Simulation summary

compound, symmetry, system, theory, remark, result
MgCr3VS8, R3m, "Pb substituting for Cr, 1 in 6", PBEsol, -, net μ_spin per cell 14 μB; maximum local spin moment 2.689 μB
VW2Si6, Immm, -, r²SCAN+rVV10, -, density of states N(E) averaged over approximately E_F ± 0.2 eV 0.286 states/eV per atom
(100) GaIn2P2Sb surface, I-4m2, 8.4 Å film, SCAN+rVV10, doubtful: it includes the strain energy of another functional's geometry, E_surf 0.6 J m-2
RhZr3N, -, "(110)-oriented film, about 9 Å thick (on the ordered crystal's own axes)", r2SCAN, -, computed VBM–CBM gap 0.0 eV